Hf2ZnN in R-3m was studied in MACE-MPA-0 (machine-learned potential), where its Hill shear modulus equals 76.23 GPa, its Hill-averaged Young's modulus equals 197.4 GPa, its stiffness matrix element C11 equals 272.3 GPa, its stiffness matrix element C12 equals 100.3 GPa, its stiffness matrix element C13 equals 115.3 GPa and its stiffness matrix element C33 equals 239.7 GPa.
Within MACE-MPA-0 (machine-learned potential), YbNi2As2 in Fmmm is found to have a Hill shear modulus of 44.73 GPa, a Hill-averaged Young's modulus of 117.2 GPa, a stiffness matrix element C11 of 177.9 GPa, a stiffness matrix element C12 of 34.46 GPa, a stiffness matrix element C13 of 80.99 GPa and a stiffness matrix element C33 of 188.3 GPa.
Ti4ZnGe7 in I-4m2 was studied in PET-OMat-S (machine-learned potential), where its Hill shear modulus equals 64.28 GPa, its Hill-averaged Young's modulus equals 159.9 GPa, its stiffness matrix element C11 equals 179.4 GPa, its stiffness matrix element C12 equals 93.83 GPa, its stiffness matrix element C13 equals 61.50 GPa and its stiffness matrix element C33 equals 153.5 GPa.
Within PET-OMat-S (machine-learned potential), Nb2Fe in I4/mmm is found to have a Hill shear modulus of 43.32 GPa, a Hill-averaged Young's modulus of 120.4 GPa, a stiffness matrix element C11 of 224.3 GPa, a stiffness matrix element C12 of 171.8 GPa, a stiffness matrix element C13 of 150.5 GPa and a stiffness matrix element C33 of 241.2 GPa.
Within r2SCAN, SbAsP6 in R3 is found to have a Hill shear modulus of 19.67 GPa, a Hill-averaged Young's modulus of 50.77 GPa, a stiffness matrix element C11 of 70.21 GPa, a stiffness matrix element C12 of 33.30 GPa, a stiffness matrix element C13 of 26.77 GPa and a stiffness matrix element C33 of 54.40 GPa.
V4Co4Ni in I4/mmm was studied in PET-OMat-S (machine-learned potential), where its Hill shear modulus equals 75.04 GPa, its Hill-averaged Young's modulus equals 201.3 GPa, its stiffness matrix element C11 equals 294.0 GPa, its stiffness matrix element C12 equals 156.0 GPa, its stiffness matrix element C13 equals 186.6 GPa and its stiffness matrix element C33 equals 253.6 GPa.
Within MACE-MPA-0 (machine-learned potential), Ca2Ni4AlGa3 in C222 is found to have a Hill shear modulus of 30.79 GPa, a Hill-averaged Young's modulus of 81.21 GPa, a maximum zone-centre vibrational frequency of the computational cell of 253.5 cm-1, an excess enthalpy over a mechanical mixture of I4/mmm CaNi2Ga2 and I4/mmm CaNi2Al2 of 1.206 meV per atom, an isotropic Poisson ratio (VRH) of 0.319 and a longitudinal sound velocity v_l (polycrystalline) of 4.636 km s⁻¹.
YSc3In2N6 in C2 was studied in PBEsol, where its Hill shear modulus equals 113.0 GPa, its Hill-averaged Young's modulus equals 283.1 GPa and its isotropic Poisson ratio (VRH) equals 0.253.